First-principles data

Task: estimate the ωB97M-V//ωB97X-D3(BJ) result for the gas-phase ion-pair formation e⁻ + MoCpBr → MoBr⁺ + Cp⁻ + e⁻ (remark: not checked against measurements).
Answer: thermochemical threshold energy at 0 K 9.95 eV

Task: estimate the PBE0-D3(BJ)//ωB97X-D3(BJ) result for the gas-phase ion-pair formation e⁻ + SnMe2(SiH3) → SnMe(SiH3)⁺ (rearranged) + CH3⁻ + e⁻ (remark: not checked against measurements).
Answer: thermochemical threshold energy at 0 K 8.98 eV